* GaPSeS$_{3}$ (space group P2$_{1}$/c): r²SCAN+rVV10 net spin moment 0.00 Bohr magnetons per atom
* Ba(BH$_{4}$)$_{2}$ (space group R$\bar{3}$): r²SCAN net spin moment 0.00 Bohr magnetons per atom
* SbI2 (space group P4/nbm): r²SCAN+D4 net spin moment 0.00 Bohr magnetons per atom
* Cs$_{2}$RbCu$_{3}$P$_{2}$ (space group R$\bar{3}$m): r²SCAN net spin moment 0.00 Bohr magnetons per atom
* lithium calcium borate (LiCaBO$_{3}$) (space group P6$_{3}$/m): r²SCAN net spin moment 0.00 Bohr magnetons per atom
* Rb$_{2}$BeTiO$_{4}$ (space group F$\bar{4}$3m): r²SCAN net spin moment 0.00 Bohr magnetons per atom
* rosiaite-type calcium metaantimonate: r²SCAN+rVV10 net spin moment 0.00 Bohr magnetons per atom
* RbLa$_{2}$CuTeSe$_{3}$ (space group Cmcm): r²SCAN net spin moment 0.00 Bohr magnetons per atom
* LiInGeTe$_{4}$ (space group Pc): r²SCAN+rVV10 net spin moment 0.00 Bohr magnetons per atom
* LiPt$_{2}$Sb (space group Fm$\bar{3}$m): r²SCAN net spin moment 0.00 Bohr magnetons per atom
* TiSiN2F (space group R3m): r²SCAN+rVV10 (remark: the magnetic order is undecided) net spin moment 0.15 Bohr magnetons per atom
* SrCaGe (space group Pnma): HSE net spin moment 0.00 Bohr magnetons per atom
* BaSi4 (space group R-3m): r²SCAN net spin moment 0.00 Bohr magnetons per atom
* RuIrSi$_{2}$ (space group P2$_{1}$): r²SCAN (remark: the magnetic order is undecided) net spin moment 0.00 Bohr magnetons per atom
* spinel-type lithium molybdate: r²SCAN net spin moment 0.00 Bohr magnetons per atom
* CsMo$_{3}$Te$_{3}$ (space group P6$_{3}$/m): r²SCAN+rVV10 net spin moment 0.00 Bohr magnetons per atom
* RbBa4Sb3O (space group I4/mcm): r²SCAN+rVV10 net spin moment 0.00 Bohr magnetons per atom
* WGeSi (space group I4mm): r²SCAN+rVV10 net spin moment 0.00 Bohr magnetons per atom
* NaYTl2 (space group P4/mmm): r²SCAN net spin moment 0.00 Bohr magnetons per atom
* CaYAgS$_{3}$ (space group P$\bar{3}$m1): r²SCAN net spin moment 0.00 Bohr magnetons per atom
* LuMgCo$_{2}$B$_{8}$ (space group Amm2): r²SCAN (remark: the magnetic order is undecided) net spin moment 0.07 Bohr magnetons per atom
* sodium antimony disulfide (NaSbS$_{2}$) (space group Pm): optB86b-vdW net spin moment 0.00 Bohr magnetons per atom
* RhHgCd (space group I4/mmm): r²SCAN net spin moment 0.00 Bohr magnetons per atom
* Rh3Pb2S2 (space group R-3m): r²SCAN net spin moment 0.00 Bohr magnetons per atom